According to HSE, Y₄Pt₃Ga (Pmm2) has a calculated VBM–CBM gap of 0.00 eV.
At the LDA level, Ru₂AgNiAl₄ (P4mm) shows a calculated VBM–CBM gap of 0.00 eV.
According to r²SCAN, C₆H₁₁NO₂ (Pna2₁) (under 6 GPa pressure) has a calculated VBM–CBM gap of 5.07 eV.
At the GGA-PBEsol level, CrTi3C2N2 (P3m1) (on the lattice of CrMo3C2N2) shows a calculated VBM–CBM gap of 0.00 eV.
According to r²SCAN, CrAu4 (I4/m) has a calculated VBM–CBM gap of 0.00 eV.
According to TPSSh, Hf₄ZrS₆Se₄ (P3m1) (under 2 GPa pressure) has a calculated VBM–CBM gap of 1.02 eV.
According to r²SCAN, Cu₄Cd₂SnSiS₂Se₆ (Cm) (+3% uniaxial deformation along [001]) has a calculated VBM–CBM gap of 0.33 eV.
According to GGA-PBEsol, Nb4Cu3Rh (Pmmm) (on the lattice of Nb4Ir3Rh) has a calculated VBM–CBM gap of 0.00 eV.
According to r²SCAN, SnCd₄Te₅ (R3m) has a calculated VBM–CBM gap of 1.02 eV.
According to HSE06@PBE, a nanosheet of Ge₃TeSeS₄ (same cell size and shape as Sn₃TeSeS₄) has a calculated VBM–CBM gap of 0.95 eV.
At the HSE level, AgIn₂H₇ (R3̄m) shows a calculated VBM–CBM gap of 0.00 eV.
At the HISS level, Pt₈Li (I4/mmm) (same cell size and shape as Pt₈Cu) shows a calculated VBM–CBM gap of 0.00 eV.
According to HSE, Nb2Mo5 (I4/mmm) (+1.6% uniaxial strain along [110], other dimensions held) has a calculated VBM–CBM gap of 0.00 eV.
According to DD-r2SCANH, C₄H₉NO₂Se (P1̄) (-0.5% uniaxial deformation along [010]) has a calculated VBM–CBM gap of 6.83 eV.
At the evGW0@r2SCAN level, Zn₆STe₅ (P3m1) ((101̄0) plane strained biaxially by +3%) shows a calculated VBM–CBM gap of 1.47 eV.
According to HSE06+D3(BJ), InGa₃S₄ (R3m) (under 8 GPa pressure) has a calculated VBM–CBM gap of 1.66 eV.
According to HSE, Sr₂YO₃ (P3̄m1) (33% unlike-species pairs, P3m1 ordering) has a calculated VBM–CBM gap of 0.00 eV.
At the PBE0 level, Cs₂CuAuCl₂Br₄ (I4/mmm) (-1% uniaxial deformation along [100]) shows a calculated VBM–CBM gap of 1.89 eV.
At the HSE12s level, Cu₅Al₆ (Immm) shows a calculated VBM–CBM gap of 0.00 eV.
According to TPSS, CaTiSiGeO₇ (P1) has a calculated VBM–CBM gap of 3.30 eV.
According to GW (G0W0 from r2SCAN), Zn₃S₂Se (P6₃mc) has a calculated VBM–CBM gap of 3.07 eV.
At the HSE level, Ag₆GeSO₈ (I4₁/amd) (sheared by +1.5% between the [100] and [001] axes) shows a calculated VBM–CBM gap of 0.79 eV.
At the LDA level, K₂RuCl₆ (P3̄m1) shows a calculated VBM–CBM gap of 0.00 eV.
According to HSE, NaAlAs (C2/m) (same cell size and shape as NaInAs) has a calculated VBM–CBM gap of 0.24 eV.
At the HSE06+D3 level, SbSeBr (P3m1) shows a calculated VBM–CBM gap of 1.44 eV. Measurements on SbSeBr (SbSI type, Pnma) find a band gap of 1.84 eV.
At the DD-r2SCANH level, C₂₂H₁₂N₂O₂S (P1̄) (under 1 GPa pressure) shows a calculated VBM–CBM gap of 2.25 eV.
According to GGA-PBEsol, NbCo4Pt (F-43m) (+1.5% biaxial strain in the (001) plane) has a calculated VBM–CBM gap of 0.00 eV.
According to HSEsol+SOC, Cr₄Sn (I4/m) has a calculated VBM–CBM gap of 0.00 eV.
At the HSE level, Sc₂IrNi₂Pt (C2/c) (sheared by +2.25% between the [001] and [010] axes) shows a calculated VBM–CBM gap of 0.00 eV.
At the HSE level, Nb4TaC5 (I4/m) shows a calculated VBM–CBM gap of 0.00 eV.
According to PBEsol+DMFT, Ba4CuAgSc2O8 (I4/mmm) has a calculated VBM–CBM gap of 0.00 eV.
At the v2-sregTM level, Ca₃CuN₂O (P4/mmm) (+2% uniaxial deformation along [001]) shows a calculated VBM–CBM gap of 0.00 eV.